Computed values

Crystal & Symmetry & Case & measured & Functional & Remark & Result \\
\hline
NiHf$_{2}$N$_{2}$ & I4/mmm & - & - & Meep, on r²SCAN & - & wire-grid PER at 365 nm 17.3 dB; WGP transmission T (λ = 365 nm) 70 % \\
In$_{2}$AlP$_{3}$ & I$\bar{4}$m2 & - & - & DD-RSH-CAM with spin-orbit coupling & - & theoretical DD-RSH-CAM E$_{g}$(min. direct) − E$_{g}$(fundamental) 0.00 eV \\
K$_{2}$ZnO$_{2}$ & Ibam & - & - & HSE06, without spin-orbit coupling & - & theoretical absorber energy bandgap (E$_{g}$) in the photodiode 3.71 eV \\
14H-SiC & P3m1 & - & SiC (6H, P63mc): thermal conductivity = 4.9 W/(cm K) (300 K) & Boltzmann equation in r²SCAN & - & off-diagonal fraction κ$_{OD}$/κ$_{L}$ at 300 K (BTE, r2SCAN) 0.52 %; ⟨Γ/ω⟩ (phonon BTE, r2SCAN, 300 K) 0.14 %; mean κ$_{lat}$ at T = 300 K obtained by solving the phonon Boltzmann equation with r2SCAN force constants 339.12 W/(m K); mean phonon thermal conductivity κ$_{ph}$ at 300 K and 20 nm grain size calculated with the r2SCAN functional 30.5 W/(m K) \\
BiZnVO$_{5}$ & P2$_{1}$/c & - & - & Boltzmann equation in r²SCAN & - & off-diagonal fraction κ$_{OD}$/κ$_{L}$ at 300 K (BTE, r2SCAN) 27.87 %; r2SCAN anisotropy ratio (max/min) of the lattice thermal conductivity κ$_{L}$ at 300 K 1.3; κ$_{lat}$ along the lowest-conductivity axis (T = 300 K, r²SCAN) 1.38 W/(m K); r2SCAN average phonon linewidth-to-frequency ratio at 300 K 4.5 %; mean κ$_{lat}$ at T = 300 K obtained by solving the phonon Boltzmann equation with r2SCAN force constants 1.61 W/(m K) \\
BaAs$_{3}$ & C2/m & - & - & r²SCAN & - & average volume per atom 28.1 Å3/atom \\
MgZn2N2 & P-3m1 & - & - & r²SCAN & - & elastic shear modulus 66 GPa; E 172 GPa \\
SnSe$_{2}$ & Fd$\bar{3}$m & level: amset, length: 16, thickness: 5, oxide: 1, gates: 2, supply: 0.7, off: -8 & - & DEVSIM on a coarser mesh, from AMSET on r²SCAN's bands & with a gap too narrow to bar tunnelling & ring-oscillator n-channel I$_{D}$(on) 679 μA/μm; ring-oscillator PMOS drive current 328 μA/μm \\